Simulation summary

formula, space group, system, experiment, method, remark, result
CsRbAg2S2, P4mm, -, -, PBEsol+D4, doubtful, mean electronic relative permittivity 6.096; long-wavelength refractive index (mean over directions) 2.469
TaRh3, P63/mmc, -, -, SOGGA, without LO-TO splitting, top optical phonon 260 cm⁻¹
tetragonal RbLi2VO4, #121, -, -, r2SCAN meta-GGA, -, lowest optical phonon at the zone centre (negative if imaginary) 100.1 cm⁻¹; mean electronic relative permittivity 3.047; long-wavelength refractive index (mean over directions) 1.746; birefringence (extraordinary less ordinary index) 0.039
tetragonal CuIn3P2Te2, #115, -, -, PET-OMat-S+D3(BJ) (machine-learned potential), -, energy of formation -0.2 eV per atom
FeMn, Pm-3m, -, -, PBEsol+DMFT, -, largest lasting moment of a d shell in the paramagnet 2.598 μB; largest instantaneous moment of a d shell 3.066 μB
tetragonal Co5Al4Ge, #123, uniaxial strain ∥ [001]: -0.5%, -, r2SCAN meta-GGA, -, volume 11 Å³ per atom
orthorhombic HgSnSe, #67, "(001) biaxial strain, ε = +1%", -, r²SCAN+rVV10, -, "density of states within about 0.2 eV of the Fermi level 0.116 states/eV per atom; energy relative to the unstrained cell 1.983 meV/atom; mean in-plane stress, positive in tension 1.123 GPa"
RbNaZnS2, C2/c, -, -, r2SCAN meta-GGA, -, static permittivity 9
trigonal MgCdZnO3, #156, -, -, TASK, -, calculated smallest direct gap 1.822 eV
monoclinic ordered Mg0.5Zn0.5S0.5Se0.25Te0.25, #6, -, -, DFT (PBEsol), -, mean electron mass 0.18 electron masses
monoclinic Sr2MgAlIn2, #8, uniaxial strain ∥ [010]: +0.75%, -, HSEsol+SOC, -, calculated band gap 0.0 eV
tetragonal TlInCd2F4Cl2, #107, -, -, DFT-LDA, -, energy of formation -1.7 eV per atom
trigonal HfSnS4, #156, "+4.5% strain along [1-100], no Poisson relaxation", -, SCAN0, -, calculated smallest direct gap 3.612 eV
Y3Zn2CdIn6, C2/m, +2% uniaxial strain along [010], -, HSE06 hybrid DFT, -, calculated band gap 0.0 eV
rhombohedral CaPdBi2O6, #146, -, -, HSE06 hybrid DFT, -, calculated smallest direct gap 2.523 eV
trigonal NbVW, #156, -, -, DFT (PBEsol), without LO-TO splitting, top optical phonon 237 cm⁻¹
monoclinic SrAgO2, #12, uniaxial strain ∥ [001]: -1.2%, -, r²SCAN+D3(BJ), doubtful, mean electronic relative permittivity 9.429; long-wavelength refractive index (mean over directions) 3.071
K2PbCl6, P-3m1, -, -, PET-OMat-S (machine-learned potential), -, lowest optical phonon at the zone centre (negative if imaginary) -50.32 cm⁻¹
YRh4CuGa2, P4/mmm, -, -, r2SCAN meta-GGA, -, energy of formation -0.6 eV per atom
orthorhombic Ba2Ir2Zn, #71, -, -, HSE06 hybrid DFT, -, calculated band gap 0.0 eV
InSb-IV, #63, uniaxial strain ∥ [001]: +2.4%, "unstrained InSb (cubic, F-43m): density = 5.78 g/cm³", DFT (PBEsol), -, lattice constant a 6.012 Å; lattice constant b 6.186 Å; lattice constant c 17.69 Å; density 7.163 g/cm³; mean distance to the nearest neighbour 2.979 Å; shortest distance from In to its first shell of neighbours 3.006 Å
monoclinic ZnCd3Hg2Se4Te2, #8, -, -, Stillinger-Weber (force field), -, shear modulus (Hill average) 22.52 GPa; Young's modulus (Hill average) 58.76 GPa; highest zone-centre vibration of the computed cell 292.8 cm⁻¹; energy of mixing from Cd2HgSe2Te and Zn2HgSe2Te in the P3m1 structure 5.658 meV/atom; Poisson's ratio (Hill average) 0.305; longitudinal speed of sound in a polycrystal 3.475 km/s
cubic NbPt3, #221, -, -, BEEF-vdW, -, lowest optical phonon at the zone centre (negative if imaginary) 98.29 cm⁻¹
tetragonal Ti5Ag3, #115, -, -, WC, doubtful: it includes the strain energy of another functional's geometry, energy of formation 0.0 eV per atom
tetragonal ZnGa2SnN4, #82, -, -, DFT (PBEsol), -, elastic Debye temperature 522.7 K
monoclinic Ag3Al5, #10, -, -, PET-MAD-S 1.6 (machine-learned potential), -, energy of formation 0.0 eV per atom
CGe4Si, P3m1, -, -, HSE06 hybrid DFT, -, calculated band gap 0.0 eV
cubic PtPdSi, #216, -, -, r2SCAN meta-GGA, -, lattice constant a 5.694 Å; density 11.86 g/cm³; mean distance to the nearest neighbour 2.466 Å
hexagonal WPt5, #189, at p = 4.5 GPa, -, r2SCAN meta-GGA, -, volume 15 Å³ per atom
cubic Ba2SnBiO6, #225, -, -, MACE-MPA-0 (machine-learned potential), -, lowest optical phonon at the zone centre (negative if imaginary) -108.1 cm⁻¹
tetragonal Ca2HgNBi, #123, -, -, HSE06 hybrid DFT, -, lowest optical phonon at the zone centre (negative if imaginary) 39.19 cm⁻¹
rhombohedral Cu2TeBr6, #148, "+2.4% strain along [1-100], no Poisson relaxation", -, rVV10, -, "energy relative to the unstrained cell 1.903 meV/atom; uniaxial stress, positive in tension 0.845 GPa"